Simulation summary

formula & space group & functional & distance to the next valence band [eV] \\
\hline
Mg3BN3 & P63/mmc & DFT (r2SCAN) & 0.00 \\
Na$_{2}$MgC$_{2}$O$_{6}$ & R$\bar{3}$, #148 & DFT (r2SCAN) & 0.07 \\
Al$_{10}$MgO$_{16}$ & R3m, #160 & DFT (r2SCAN) & 0.08 \\
Sr$_{6}$Si$_{2}$NCl & Fm$\bar{3}$m, #225 & r2SCAN+rVV10 & 0.00 \\
cubic RbBH4 & F-43m & DFT (r2SCAN) & 0.00 \\
VAg$_{2}$LiS$_{4}$ & I$\bar{4}$2m, #121 & DFT (r2SCAN) & 0.30 \\
CaSn2O5 & P-1 & DFT (r2SCAN) & 0.00 \\
TaTiCoO$_{6}$ & P4$_{2}$nm, #102 & r2SCAN+U & 0.00 \\
ZrAgNaS$_{3}$ & P2$_{1}$/m, #11 & DFT (r2SCAN) & 0.10 \\
antimony(III) chloride & Pnma, #62 & r2SCAN+rVV10 & 0.00 \\
ZrY$_{2}$CaO$_{6}$ & R3, #146 & DFT (r2SCAN) & 0.00 \\
ZnAg$_{2}$F$_{8}$ & P2$_{1}$/c, #14 & DFT (r2SCAN) & 0.00 \\
C$_{12}$H$_{21}$N$_{2}$NaS & P$\bar{1}$, #2 & r2SCAN+rVV10 & 0.08 \\
ScCuBaSe$_{3}$ & Cmcm, #63 & DFT (r2SCAN) & 0.05 \\
CoCdIO$_{6}$ & P312, #149 & DFT (r2SCAN) & 0.00 \\
C9H12N2O3S & P-1 & r2SCAN+rVV10 & 0.06 \\
MgK$_{3}$Rb$_{3}$Cl$_{8}$ & R$\bar{3}$m, #166 & r2SCAN+rVV10 & 0.00 \\
GaAgBa$_{4}$S$_{6}$ & P2$_{1}$/c, #14 & r2SCAN+rVV10 & 0.00 \\
ordered Mg$_{0.5}$Hg$_{0.5}$Se & Pmn2$_{1}$, #31 & r2SCAN+rVV10 & 0.13 \\
rhombohedral ordered Rb$_{0.25}$K$_{0.75}$NO$_{3}$ & R32 & DFT (r2SCAN) & 0.08 \\
C$_{18}$H$_{20}$Cl$_{6}$N$_{2}$O$_{2}$Pt & P$\bar{1}$, #2 & r2SCAN+rVV10 & 0.00 \\
Zn$_{2}$AgCsCl$_{6}$ & C2/c, #15 & r2SCAN+rVV10 & 0.00 \\
AuRbS & Cmcm, #63 & r2SCAN+rVV10 & 0.88 \\
AgKRbP & P2$_{1}$/m, #11 & r2SCAN+rVV10 & 0.16 \\
SnPbCa$_{2}$Te$_{4}$ & P4/mmm, #123 & r2SCAN+rVV10 & 0.58 \\
Ir$_{2}$SrAs$_{2}$ & P3$_{2}$21, #154 & DFT (r2SCAN) & 0.29 \\
C4H8CdF4MoN2O4 & P3221 & r2SCAN+rVV10 & 0.00 \\
KH$_{4}$F$_{5}$ & I4$_{1}$/a, #88 & DFT (r2SCAN) & 0.00 \\
C$_{12}$H$_{24}$CdCl$_{6}$N$_{4}$O$_{2}$ & P$\bar{1}$, #2 & r2SCAN+rVV10 & 0.06 \\
SrLiP & P$\bar{6}$m2, #187 & DFT (r2SCAN) & 0.00 \\
ordered Ca$_{2}$Ge$_{0.5}$Si$_{0.5}$ & R$\bar{3}$m, #166 & DFT (r2SCAN) & 0.00 \\
V$_{2}$La$_{5}$KO$_{13}$ & C2/m, #12 & DFT (r2SCAN) & 0.02 \\